DFT results

Task: estimate the r2SCAN result for FeTaO4 (space group C2/m, No. 12).
Answer: mass density 6.489 g/cm3, ⟨dNN⟩ 1.908 angstrom, a-axis length 12.58 angstrom, cell length b 3.849 angstrom, unit-cell parameter c 6.664 angstrom and β (conventional cell) 107.4 °